{"compound": "VNb2CN2", "space_group": "P-6m2", "method": "PBE", "remark": "doubtful: it includes the strain energy of another functional's geometry", "formation energy [eV per atom]": -0.80}